Simulation summary

At the HSE12s+SOC level, tetragonal Zr2PdH2 (I4/mmm) shows an average DOS within approximately ±0.2 eV of the Fermi level of 0.588 states/eV per atom.

At the HSE06 hybrid DFT level, the (10-10) hexagonal Ag2V3S6Se surface (P-62m) (4.7 Å thick film) shows an average DOS within approximately ±0.2 eV of the Fermi level of 0.221 states/eV per atom.

At the vdW-DF2 level, the (1 1 0) monoclinic BaLa8Ir4 surface (C2/m) (12.3 Å thick film) shows an average DOS within approximately ±0.2 eV of the Fermi level of 0.878 states/eV per atom.

According to PBEsol+SOC, a (001) film of Ta2Rh2In (about 8 Å thick (on the ordered crystal's own axes), with Mo for the outermost Ta) has an average DOS within approximately ±0.2 eV of the Fermi level of 1.357 states/eV per atom.

At the r2SCAN+D3(BJ) level, the (1 1 0) cubic Pd2ZnIn surface (Fm-3m) (8.9 Å thick film) shows an average DOS within approximately ±0.2 eV of the Fermi level of 0.401 states/eV per atom.

According to rMS-RPBEl, the (1 1 0) monoclinic CaMgAuIn surface (C2/m) (4.1 Å thick film) (remark: doubtful) has an average DOS within approximately ±0.2 eV of the Fermi level of 0.710 states/eV per atom.

At the DFT-LDA level, the (11-20) rhombohedral Co3PtPd surface (R3m) (6.6 Å thick film) shows an average DOS within approximately ±0.2 eV of the Fermi level of 1.220 states/eV per atom, a spin polarisation near the Fermi level of -64.47 % and a largest local magnetic moment (spin contribution) of 2.000 Bohr magnetons.

At the r2SCAN meta-GGA level, the (110) surface of Ta4Al5 (I4/mmm) (12.5 Å film) shows an average DOS within approximately ±0.2 eV of the Fermi level of 0.433 states/eV per atom.